DFT results

Q: What does transition-state theory on HSE06-D3(BJ)//r²SCAN+rVV10 give for Mo(CO)6 adsorbed on a full inhibitor layer of pivalic acid (bound by tBuCOOH + OH* → C5H9O2* + H2O; 2.8 per nm²) on a-SiO2 with a surface OH coverage of 4.1 per nm² (1.45 nm² cell) (remark: not checked against measurements; one patch of a glass that a learned potential made; the slab has a lower form; with estimated vibrations)?
A: The activation energy for molecular desorption from the Arrhenius equation at 250 °C is 0.46 eV, the log10 of the rate coefficient for molecular desorption in s⁻¹ at 150 °C is 10.9, the log10 of the rate coefficient for molecular desorption in s⁻¹ at 250 °C is 12.0 and the log10 of the rate coefficient for molecular desorption in s⁻¹ at 350 °C is 12.7.